Simulation summary

MnCo$_{2}$Fe$_{3}$ in P-3m1, #164 | PET-OMat-S (machine-learned potential) | transverse speed of sound in a polycrystal: 3.289 km/s | elastic Debye temperature: 488.9 K
Ni$_{2}$AlSiGe$_{2}$ in P1, #1 | SevenNet-l3i5 (machine-learned potential) | transverse speed of sound in a polycrystal: 2.495 km/s | elastic Debye temperature: 345.2 K
Ag$_{12}$SnGeS$_{2}$O$_{16}$ in I-4m2, #119 | MACE-MPA-0 (machine-learned potential) | transverse speed of sound in a polycrystal: 1.760 km/s | elastic Debye temperature: 238.8 K
SnC$_{6}$Si in I-4, #82 | GFN1-xTB (tight binding) | transverse speed of sound in a polycrystal: 5.623 km/s | elastic Debye temperature: 913.1 K
CsPb2Cl5 in Immm | DFT-PBEsol | transverse speed of sound in a polycrystal: 1.435 km/s | elastic Debye temperature: 153.6 K
RbCdInI$_{5}$Br in P1, #1 | MACE-MPA-0+D3(BJ) (machine-learned potential) (remark: doubtful: it relaxed to a cell whose proportions differ from the given one's by over 8%) | transverse speed of sound in a polycrystal: 0.977 km/s | elastic Debye temperature: 95.23 K
Pt10CdSbSi2 in I4/mmm | PET-OMat-S (machine-learned potential) | transverse speed of sound in a polycrystal: 1.841 km/s | elastic Debye temperature: 243.6 K
In$_{2}$AlGa$_{2}$As$_{4}$Bi in C222$_{1}$, #20 | PET-OMat-S (machine-learned potential) | transverse speed of sound in a polycrystal: 2.265 km/s | elastic Debye temperature: 247.1 K
Au3Te6BrCl2 in P1 | r2SCAN+D3(BJ) | transverse speed of sound in a polycrystal: 1.308 km/s | elastic Debye temperature: 142.8 K
AgAl$_{2}$In$_{3}$Se$_{8}$ in P-4, #81 | PET-OMAD-S+D3(BJ) (machine-learned potential) | transverse speed of sound in a polycrystal: 1.929 km/s | elastic Debye temperature: 220.1 K
In$_{2}$TiF$_{6}$ in C2/m, #12 | DFT-r2SCAN (remark: doubtful: it relaxed to a cell whose proportions differ from the given one's by over 8%) | transverse speed of sound in a polycrystal: 1.210 km/s | elastic Debye temperature: 153.4 K
Li3AcAsP in C2/m | HISS | transverse speed of sound in a polycrystal: 2.911 km/s | elastic Debye temperature: 354.4 K
ZrTi$_{3}$Nb$_{2}$Sb$_{2}$ in I4mm, #107 | DFT-r2SCAN | transverse speed of sound in a polycrystal: 3.024 km/s | elastic Debye temperature: 376.7 K
Rb$_{2}$MgZnAu$_{2}$Te$_{4}$ in C222, #21 | MACE-MPA-0 (machine-learned potential) | transverse speed of sound in a polycrystal: 0.962 km/s | elastic Debye temperature: 98.00 K
Mg2NiPdO6 in R3 | MACE-MPA-0 (machine-learned potential) | transverse speed of sound in a polycrystal: 3.333 km/s | elastic Debye temperature: 509.2 K
ordered BeAl0.5Ga0.5SiN3 in P1 | SevenNet-l3i5 (machine-learned potential) | transverse speed of sound in a polycrystal: 5.999 km/s | elastic Debye temperature: 939.2 K
Ti6Ni3AgAl2 in I4mm | MACE-MPA-0 (machine-learned potential) | transverse speed of sound in a polycrystal: 2.681 km/s | elastic Debye temperature: 364.1 K
Hf$_{3}$ZrN$_{4}$O$_{2}$ in Amm2, #38 | MACE-MPA-0 (machine-learned potential) | transverse speed of sound in a polycrystal: 2.271 km/s | elastic Debye temperature: 292.8 K
Mn$_{6}$CN$_{2}$ in P-31m, #162 | DFT-PBEsol | transverse speed of sound in a polycrystal: 3.870 km/s | elastic Debye temperature: 612.3 K
BaSrCa$_{2}$Zn$_{2}$N$_{4}$ in Amm2, #38 | DFT-r2SCAN | transverse speed of sound in a polycrystal: 2.669 km/s | elastic Debye temperature: 334.9 K
AlIn$_{3}$Ga$_{2}$Te$_{6}$ in Cm, #8 | PET-OMat-S (machine-learned potential) | transverse speed of sound in a polycrystal: 1.674 km/s | elastic Debye temperature: 181.8 K
Ru4FeAl5 in P4/mmm | DFT-PBEsol | transverse speed of sound in a polycrystal: 3.806 km/s | elastic Debye temperature: 537.9 K
Cd3SnTe4 in Pm-3m | DFT-PBEsol | transverse speed of sound in a polycrystal: 1.889 km/s | elastic Debye temperature: 207.2 K
SrAs2Se4 in P1 | DFT-PBEsol | transverse speed of sound in a polycrystal: 1.195 km/s | elastic Debye temperature: 131.7 K
Ni$_{3}$PtSi$_{4}$ in Pm, #6 | DFT-r2SCAN | transverse speed of sound in a polycrystal: 3.387 km/s | elastic Debye temperature: 481.7 K
LaPdRh$_{3}$Hg in R3m, #160 | MACE-MPA-0 (machine-learned potential) | transverse speed of sound in a polycrystal: 1.779 km/s | elastic Debye temperature: 224.7 K
CsTiSe$_{2}$ in C2/c, #15 | DFT-PBEsol | transverse speed of sound in a polycrystal: 1.317 km/s | elastic Debye temperature: 135.1 K
Sc2S2Te in Immm | DFT-PBEsol | transverse speed of sound in a polycrystal: 2.883 km/s | elastic Debye temperature: 329.7 K
Cs4Se2Te3S in P1 | MACE-MPA-0 (machine-learned potential) | transverse speed of sound in a polycrystal: 1.043 km/s | elastic Debye temperature: 97.01 K
Ba$_{3}$La$_{3}$AsP$_{2}$Se$_{3}$ in Cm, #8 | MACE-MPA-0 (machine-learned potential) | transverse speed of sound in a polycrystal: 2.446 km/s | elastic Debye temperature: 253.1 K
Mg$_{4}$Ti$_{2}$SiGeN$_{8}$ in Pm, #6 | PET-OMat-S+D3(BJ) (machine-learned potential) | transverse speed of sound in a polycrystal: 4.438 km/s | elastic Debye temperature: 649.5 K
Ni$_{7}$PtCu in Fmm2, #42 | EAM (force field) | transverse speed of sound in a polycrystal: 2.678 km/s | elastic Debye temperature: 399.5 K